a-InGaZnO₄ at a low density of 5.53 g/cm³, H atom (neighbours Ga at 1.55 Å (which has 3 O); nearest O at 2.73 and 2.74 Å) at an O vacancy holding one H (charge 0; as H on metal; the missing O was bonded to 2 In and 1 Ga; nearest metals Ga at 1.7 Å, In at 2.6 Å, Ga at 2.9 Å, Zn at 3.2 Å and Ga at 3.5 Å) by HSE06 on r²SCAN geometries (remark: not checked against measurements; a learned potential made the glass; it may ionize in a larger cell; this form is never the stable one in HSE06) => isotropic hyperfine coupling a_iso(¹H) 11.6 MHz, ¹H HFCC (smallest-magnitude principal component) 10.5 MHz, principal ¹H hyperfine coupling constant of intermediate magnitude 11.2 MHz, largest-magnitude principal value of the ¹H hyperfine tensor 13.1 MHz
amorphous SiO₂ with 4.1 OH/nm², (benzene)(1,3-cyclohexadiene)ruthenium adsorbed on a full inhibitor layer of bis(dimethylamino)dimethylsilane (bound by SiMe2(NMe2)2 + H* → SiC4H12N* + C2H7N; 2.1 per nm²), less one molecule per cell,, 1.45 nm² cell by HSE06-D3(BJ)//r²SCAN+rVV10 (remark: not checked against measurements; one patch of a glass that a learned potential made; the reference layer relaxed to a lower form; the slab has a lower form) => molecular adsorption energy (negative if bound) -0.90 eV